{"formula": "bare TiN(100) surface", "case": "In atom (in C2H6In; bonded to 2 C, and to N and Ti of the surface) of the adsorbed product of the step InMe3 → InMe2* + Me*, surface coverage 0.86 nm⁻²", "xc": "r2SCAN ΔSCF on r2SCAN+rVV10 geometries", "remark": "its lab check passed, but had no case like this; its calibration, in a metal, may not carry over; the product may have lower forms", "In 3d5/2 BE (vs. EF, one-point calibration to experiment) [eV]": 443.70}
{"formula": "hydroxylated (111) surface of bixbyite-type In2O3 with a bridging OH coverage of 3.4 nm⁻²", "case": "surface In atom (bonded to 5 O, and to N of the adsorbate; 1.7 Å below the adsorbate-free surface's top heavy atom; one of 3 alike) beside the adsorbed product of the step OH* + N2H4 → NHNH2* + H2O, surface coverage 0.56 nm⁻²", "xc": "PBEsol ΔSCF on r2SCAN+rVV10 geometries", "remark": "its calibration, in a metal, may not carry over; the product may have lower forms", "In 3d5/2 binding energy (referenced to the vacuum level of the adsorbate-free surface, calibrated to one measured line) [eV]": 448.49}
{"formula": "bare InP(110) surface", "case": "surface In atom (bonded to 3 P, and to C of the adsorbate; level with the adsorbate-free surface's top heavy atom) beside the adsorbed product of the step AlMe3 → AlMe2* + Me*, surface coverage 0.68 nm⁻²", "xc": "HSE06 ΔSCF on r2SCAN+rVV10 geometries", "remark": "its lab check passed, but had no case like this; its calibration, in a metal, may not carry over; the product may have lower forms", "In 3d5/2 binding energy (referenced to the vacuum level of the adsorbate-free surface, calibrated to one measured line) [eV]": 448.87}